crystal & space group & system & theory & density of states within about 0.4 eV of the Fermi level [states/eV per atom] \\
\hline
Zr3Fe2Si3 & Cmcm & Ge substituting for Si (next to 2 Fe and 7 Zr), 1 in 18 & r2SCAN & 0.762 \\